Simulation summary

Task: estimate the r²SCAN+rVV10 result for orthorhombic ZrIBr2 [Ama2, orthorhombic].
Answer: Zr–Br nearest-neighbor distance 2.70 Å and Zr–I nearest-neighbor distance 2.90 Å

Task: estimate the r2SCAN result for monoclinic Sr2Pd6InGe [C2/m, monoclinic].
Answer: Pd–Ge nearest-neighbor distance 2.45 Å, Pd–In nearest-neighbor distance 2.67 Å and Sr–Pd nearest-neighbor distance 3.18 Å

Q: What does r2SCAN give for monoclinic K3NaW2O8 [C2/c, monoclinic]?
A: The W–O nearest-neighbor distance is 1.78 Å, the Na–O nearest-neighbor distance is 2.38 Å and the K–O nearest-neighbor distance is 2.56 Å.

Q: What does r2SCAN give for Sc5Co2Zn [I4/mcm]?
A: The Sc–Co nearest-neighbor distance is 2.64 Å and the Sc–Zn nearest-neighbor distance is 2.98 Å.

Task: estimate the r²SCAN+rVV10 result for C17H16INO2 [P21].
Answer: H–N nearest-neighbor distance 1.02 Å, C–H nearest-neighbor distance 1.08 Å, C–O nearest-neighbor distance 1.22 Å, distance between nearest carbon atoms 1.34 Å and C–I nearest-neighbor distance 2.10 Å

Task: estimate the r²SCAN+U result for orthorhombic Ba2CrF6 [Cmce, orthorhombic].
Answer: Cr–F nearest-neighbor distance 1.95 Å and Ba–F nearest-neighbor distance 2.60 Å

Q: What does r2SCAN give for orthorhombic SrLaCu3 [Cmcm, orthorhombic]?
A: The distance between nearest copper atoms is 2.45 Å, the La–Cu nearest-neighbor distance is 3.14 Å and the Sr–Cu nearest-neighbor distance is 3.14 Å.

Task: estimate the r2SCAN result for tetragonal La4Y4Sc [I4/mmm, tetragonal].
Answer: distance between nearest yttrium atoms 3.53 Å, Y–Sc nearest-neighbor distance 3.58 Å and La–Y nearest-neighbor distance 3.65 Å

Q: What does r2SCAN give for monoclinic Zn2PaNpO8 [C2/m, monoclinic]?
A: The Np–O nearest-neighbor distance is 1.84 Å, the Zn–O nearest-neighbor distance is 1.94 Å and the Pa–O nearest-neighbor distance is 2.04 Å.

Q: What does r2SCAN give for cubic TiCoNiSn [F-43m, cubic]?
A: The Co–Sn nearest-neighbor distance is 2.63 Å, the Ti–Co nearest-neighbor distance is 2.63 Å and the Ti–Ni nearest-neighbor distance is 2.63 Å.

Q: What does r2SCAN give for tetragonal CoPt9Ga2 [P4/mmm, tetragonal]?
A: The Co–Pt nearest-neighbor distance is 2.73 Å, the distance between nearest platinum atoms is 2.73 Å and the Pt–Ga nearest-neighbor distance is 2.75 Å.

Q: What does r²SCAN+rVV10 give for cubic cesium astatide (CsAt) [Pm-3m, cubic]?
A: The Cs–At nearest-neighbor distance is 4.02 Å.

Task: estimate the r²SCAN+rVV10 result for tetragonal FrNaCdSe2 [I-4m2, tetragonal].
Answer: Cd–Se nearest-neighbor distance 2.75 Å, Na–Se nearest-neighbor distance 2.75 Å and Fr–Se nearest-neighbor distance 3.87 Å

Q: What does r2SCAN give for monoclinic Y4Al2P [C2/m, monoclinic]?
A: The distance between nearest aluminum atoms is 2.69 Å and the Y–P nearest-neighbor distance is 2.75 Å.

Q: What does r2SCAN give for monoclinic Sm2EuBeO5 [P21/c, monoclinic]?
A: The Be–O nearest-neighbor distance is 1.61 Å, the Sm–O nearest-neighbor distance is 2.33 Å and the Eu–O nearest-neighbor distance is 2.55 Å.

Q: What does r²SCAN+rVV10 give for orthorhombic Cs2Au2VTe4 [C222, orthorhombic]?
A: The V–Te nearest-neighbor distance is 2.61 Å, the Au–Te nearest-neighbor distance is 2.74 Å and the Cs–Te nearest-neighbor distance is 3.81 Å.